DFT results

Calculations on Zr4B6S [P6_3/mmc, no. 194] with r2SCAN yield a room-temperature resistivity of 9.8 uOhm cm.
With r2SCAN, we obtain for LaZn2Si2 [I4/mmm] a room-temperature resistivity of 20.8 uOhm cm.
With r2SCAN, we obtain for BeNbTe [Cmcm] a room-temperature resistivity of 60.8 uOhm cm.
With r2SCAN, we obtain for Hf2HgC [R-3m, no. 166] a room-temperature resistivity of 23.7 uOhm cm.
Calculations on SrCaMgPd2 [Pnma, no. 62] with r2SCAN yield a room-temperature resistivity of 23.1 uOhm cm.
Calculations on TiVB2 [Pmma, no. 51] with r2SCAN yield a room-temperature resistivity of 16.3 uOhm cm.
Calculations on ZrBeSi [P6_3/mmc, no. 194] with r2SCAN yield a room-temperature resistivity of 14.7 uOhm cm.
Calculations on Dy2RhCu [Fm-3m, no. 225] with r2SCAN yield a room-temperature resistivity of 16.0 uOhm cm.
Calculations on PtIrO2 [R-3m, no. 166] with r2SCAN yield a room-temperature resistivity of 10.5 uOhm cm.
With r2SCAN, we obtain for Hf8Tl3PbC4 [Pmm2, no. 25] a room-temperature resistivity of 15.2 uOhm cm.
With PBEsol, we obtain for LiCa2C12As [P-3m1, no. 164] a room-temperature resistivity of 7.0 uOhm cm.
With PBEsol, we obtain for Sr7LaO8 [Fm-3m, no. 225] a room-temperature resistivity of 34.7 uOhm cm.